{"compound": "MoWO6", "space_group": "P4mm, tetragonal", "method": "PBEsol+U", "remark": "doubtful: the cell and its end members may not have kept one structure", "energy of mixing from WO3 and MoO3 in the P4/nmm structure [meV/atom]": 1.374}